| compound | space group | case | method | energy of a vacancy of O in a face [eV] |
|---|---|---|---|---|
| tetragonal TiMg2O4 | - | - | DFT (r2SCAN) | 5.90 |
| V2SiO5 | I4_1/amd, No. 141 | - | DFT (r2SCAN) | 4.92 |
| orthorhombic W3In2O12 | - | - | DFT (r2SCAN) | 4.32 |
| V2Mg3O8 | Cmce, No. 64 | - | DFT (r2SCAN) | 3.90 |
| ZnMnSi2O6 | C2/c | - | r²SCAN+U | 4.99 |
| BaY2O4 | Pnma | - | DFT (r2SCAN) | 6.26 |
| Ni3Ca2O8 | C2/m, No. 12 | element: O, face: (1 0 0) | r²SCAN+U | 0.30 |
| ZnCs4O3 | P2_1/c, No. 14 | - | DFT (r2SCAN) | 3.93 |